First-principles data

crystal, case, method, remark, result
isolated system of one neutral phosphorus atom and one neutral lanthanum atom, "energies in the center-of-mass system, collision at zero impact parameter, lowest state found", scalar-relativistic ωB97M-V, not checked against measurements, distance of closest approach at 1000 eV 0.573 Å; distance of closest approach at 3000 eV 0.3871 Å
NH2 adsorbate on Ni-terminated δ-Ni2Si(100) (lattice axes b < a < c), -, optB88-vdW//rev-vdW-DF2, the same calculation in rev-vdW-DF2 missed its lab check, ΔE_f [NH3(g)/H2(g) reference] -0.80 eV
amorphous oxide with a metal composition of In:Ga:Zn = 1:3:6, "In atom (bonded to 4 O; 3.65 Å from the defect) at an O vacancy holding one H (charge -1; as H on metal; the missing O was bonded to 2 Ga and 2 Zn; nearest metals Ga at 1.3 Å, Zn at 1.8 Å, Zn at 2.0 Å, Zn at 3.1 Å and Ga at 3.6 Å)", DFT (r2SCAN), "such values missed their lab check, which had only other elements; a learned potential made the glass; metals trap two of the electrons, and in HSE06 such forms are almost never as stable as charge +1; includes a lasting rearrangement of the glass", QCC C_Q for In-115 -225 MHz; quadrupole asymmetry parameter η 0.81
pristine Mo(110), "reaction Mo(PhEt)2 → C16H19Mo* + H* (by C-H scission; Mo(PhEt)2 = bis(ethylbenzene)molybdenum) at a full inhibitor layer of butylphosphonic acid (bound by BuPO3H2 → PC4H10O3* + ½ H2; 5.9 per nm²), less one molecule per cell,, A = 1.54 nm², P = 10 Pa", transition-state theory on rev-vdW-DF2//r²SCAN+rVV10, "not checked against measurements; a structure isn't fully relaxed; from a constrained structure, not a true saddle; the final products' energy is unknown; the reference layer relaxed to a lower form; with estimated vibrations", "log10 of the net rate per site in s⁻¹ at 150 °C, ignoring competing reactions -55.9; log10 of the net rate per site in s⁻¹ at 250 °C, ignoring competing reactions -45.6; log10 of the net rate per site in s⁻¹ at 350 °C, ignoring competing reactions -38.6"